First-principles data

| formula | space group | theory | B0 [GPa] |
|---|---|---|---|
| MnNi2O6 | P-31m | r2SCAN+rVV10 | 81 |